Within harmonic transition-state theory on optB88-vdW//rev-vdW-DF2, the reaction CHOH* → CH* + OH* on Sc/Si-terminated ScSi(010) (axes c < a < b) (remark: the same calculation in rev-vdW-DF2 missed its lab check on barriers) is found to have a log10 kf(200 °C) in s⁻¹ of 12.5, a log10 kf(300 °C) in s⁻¹ of 12.6, a log10 kf(400 °C) in s⁻¹ of 12.7 and a common logarithm of the rate constant of the back reaction in s⁻¹ per site, at 300 °C and unit coverages of -7.5.
decomposition of SiH₃N(CH₃)₂* to N(CH₃)₂* + SiH₃* on C54-structured TiSi₂(111) with Si termination and a precoverage of 13.2 F/nm² (1.36 nm² cell) was studied in harmonic transition-state theory on rev-vdW-DF2 (remark: this method missed its lab check on clean surfaces' barriers; the surface itself rearranges; the layer rearranges into a lower form than its reference; it may split as it lands; the layer has a lower arrangement that the search missed; the barrier may be too high, as the path starts above the reactants' lowest state; counts from the reactant's rearranged layer; the top may be too high, as its layer is in a higher form than the reactant's; the search may have missed a lower arrangement of the layer; may include a further rebuilding of the surface; the layer is metastable; may be too fast, as any rise to the separated fragments isn't counted), where its log10 kf(200 °C) in s⁻¹ equals -6.1, its log10 kf(300 °C) in s⁻¹ equals -2.9 and its log10 kf(400 °C) in s⁻¹ equals -0.6.
Within harmonic transition-state theory on RPBE//rev-vdW-DF2, the reaction MoO2(acac)2* → MoO2(CH3C(O)CC(CH3)O)(acac)* + H* on Mo(110) precovered with 9.1 CO per nm² (1.75 nm² cell, acac: acetylacetonate) (remark: may be too fast, as any rise to the separated fragments isn't counted; the reactant is unbound in this method, so this means little) is found to have a log10 kf(200 °C) in s⁻¹ of -1.4, a log10 kf(300 °C) in s⁻¹ of 1.1 and a log10 kf(400 °C) in s⁻¹ of 2.9.
Within harmonic transition-state theory on r²SCAN+rVV10//rev-vdW-DF2, the reaction Rh(acac)(cod)* → Rh(cyclo[CCH2CH2CHCHCH2CH2CH])(acac)* + H* on Rh(211) precovered with 7.3 CO per nm² (1.78 nm² cell, acac: acetylacetonate, cod: 1,5-cyclooctadiene) (remark: the same calculation in rev-vdW-DF2 missed its lab check on clean surfaces' barriers; the slab's lower magnetic state isn't used; may be too fast, as any rise to the separated fragments isn't counted) is found to have a log10 kf(200 °C) in s⁻¹ of 6.1, a log10 kf(300 °C) in s⁻¹ of 7.2, a log10 kf(400 °C) in s⁻¹ of 8.0 and a log10 γ (reaction probability per gas-phase collision with the surface, no blocking by the layer, 300 °C) of 0.0.
Within harmonic transition-state theory on optB88-vdW//rev-vdW-DF2, the surface step chd* → cyclo[CH₂CHCHCHCHCH]* + H* on the Ir(111) surface carrying 5.8 preadsorbed CO per nm² (1.03 nm² cell, chd: 1,3-cyclohexadiene) (remark: the same calculation in rev-vdW-DF2 missed its lab check on clean surfaces' barriers; the layer rearranges into a higher form than its reference, and a lower one may exist; may be too fast, as any rise to the separated fragments isn't counted) is found to have a log10 kf(200 °C) in s⁻¹ of 6.5, a log10 kf(300 °C) in s⁻¹ of 7.7 and a log10 kf(400 °C) in s⁻¹ of 8.5.
C₂H₂* → 2 CH* on Al-terminated NiAl(100) was studied in harmonic transition-state theory on optB88-vdW//rev-vdW-DF2 (remark: the same calculation in rev-vdW-DF2 missed its lab check on barriers), where its log10 kf(200 °C) in s⁻¹ equals -6.2, its log10 kf(300 °C) in s⁻¹ equals -2.8, its log10 kf(400 °C) in s⁻¹ equals -0.3, its common logarithm of the rate constant of the back reaction in s⁻¹ per site, at 300 °C and unit coverages equals -5.0 and its log₁₀ of the surface reaction probability per collision from the gas phase at 300 °C equals 0.0.
the reaction (Cp)* → CHCHCHCHCH* on Si-terminated Mo5Si3(110) was studied in harmonic transition-state theory on r²SCAN+rVV10//rev-vdW-DF2 (remark: the same calculation in rev-vdW-DF2 missed its lab check on barriers), where its log10 kf(200 °C) in s⁻¹ equals 6.4, its log10 kf(300 °C) in s⁻¹ equals 7.6, its log10 kf(400 °C) in s⁻¹ equals 8.4 and its common logarithm of the rate constant of the back reaction in s⁻¹ at 300 °C equals 4.3.
Within harmonic transition-state theory on r²SCAN+rVV10//rev-vdW-DF2, the reaction Ru(cymene)(chd)* → Ru(chd)* + cymene* on Ru(0001) precovered with 3.8 NH per nm² (1.59 nm² cell, chd: 1,3-cyclohexadiene, cymene: p-cymene) (remark: the same calculation in rev-vdW-DF2 missed its lab check on clean surfaces' barriers; DFT didn't follow the whole path; the saddle is mainly another motion than the bond's breaking; may be too fast, as any rise to the separated fragments isn't counted) is found to have a log10 kf(200 °C) in s⁻¹ of 4.4, a log10 kf(300 °C) in s⁻¹ of 5.8 and a log10 kf(400 °C) in s⁻¹ of 6.8.
Pt(CH₃)₂(cod)* → Pt(CH₃)₂* + cod* on the Pt(111) surface (cod: 1,5-cyclooctadiene) was studied in harmonic transition-state theory on r²SCAN+rVV10//rev-vdW-DF2 (remark: the same calculation in rev-vdW-DF2 missed its lab check on barriers; it probably has a faster way to split; no saddle, and the path may rise further), where its log10 kf(200 °C) in s⁻¹ equals 10.5, its log10 kf(300 °C) in s⁻¹ equals 11.2, its log10 kf(400 °C) in s⁻¹ equals 11.7, its common logarithm of the rate constant of the back reaction in s⁻¹ per site, at 300 °C and unit coverages equals 3.8 and its log₁₀ of the surface reaction probability per collision from the gas phase at 300 °C equals 0.0.
Within harmonic transition-state theory on optB88-vdW//rev-vdW-DF2, the reaction Al(N(CH3)2)(CH3)2* → Al(N(CH3)2)(CH3)* + CH3* on Al-terminated D023-ZrAl3(110) (remark: the same calculation in rev-vdW-DF2 missed its lab check on barriers; no saddle, as the path falls straight to the products) is found to have a log10 kf(200 °C) in s⁻¹ of 13.0, a log10 kf(300 °C) in s⁻¹ of 13.1, a log10 kf(400 °C) in s⁻¹ of 13.1, a common logarithm of the rate constant of the back reaction in s⁻¹ per site, at 300 °C and unit coverages of 10.2 and a log₁₀ of the surface reaction probability per collision from the gas phase at 300 °C of 0.0.
Within harmonic transition-state theory on rev-vdW-DF2, AlHCl₂* → AlCl₂* + H* on Co(0001) (remark: this method missed its lab check on barriers; a bond is so stretched that an adsorbate may be little more than its pieces; no saddle, as the path falls straight to the products) is found to have a log10 kf(200 °C) in s⁻¹ of 12.6, a log10 kf(300 °C) in s⁻¹ of 12.5 and a log10 kf(400 °C) in s⁻¹ of 12.4.
the reaction Al(N(CH3)2)2(Cp)* → Al(N(CH3)2)2* + (Cp)* on Al/Ir-terminated IrAl(110) was studied in harmonic transition-state theory on rev-vdW-DF2 (remark: this method missed its lab check on barriers; an adsorbate's ring lies on the surface, and has nearly left its metal; the barrier may be too low, as DFT didn't follow the whole path), where its log10 kf(200 °C) in s⁻¹ equals 8.0, its log10 kf(300 °C) in s⁻¹ equals 9.0 and its log10 kf(400 °C) in s⁻¹ equals 9.7.